Simulation summary

[HSEsol] Sn5SiGe6 in P31m, -1% biaxial strain in the (0001) plane: computed band gap = 0.0 eV
[PET-OMAD-S (machine-learned potential)] NbSi3C4 in P3m1: G_VRH = 64.24 GPa, VRH-averaged elastic modulus E = 174.4 GPa, C11 = 383.0 GPa, C12 = 96.55 GPa, C13 = 109.5 GPa, C33 = 445.6 GPa
[PET-MAD-S 1.6 (machine-learned potential)] Ti2CN in P4/mmm, -1.6% uniaxial strain along [100]: E(ε) − E(0) = 3.162 meV/atom, uniaxial tensile stress (negative in compression) = -6.481 GPa
[SevenNet-0 (machine-learned potential)] Mg4Zn3O7 in R-3m, +3% uniaxial strain along [1-100]: E(ε) − E(0) = 5.090 meV/atom, uniaxial tensile stress (negative in compression) = 5.439 GPa
[RPBE] rock-salt indium nitride in Fm-3m, +0.75% biaxial strain in the (001) plane: lowest zone-center optical phonon frequency (negative if imaginary) = 199.5 cm⁻¹
[r2SCAN] ZrTa5C6 in P-3m1: ΔE_f = -0.8 eV/atom
[MACE-MPA-0 (machine-learned potential)] BaCaZr2O6 in Fm-3m (remark: without LO-TO splitting): ω_max(Γ) = 797 cm⁻¹
[HSE06] FeYAsS in P4/nmm, spins ferromagnetic: computed band gap = 0.0 eV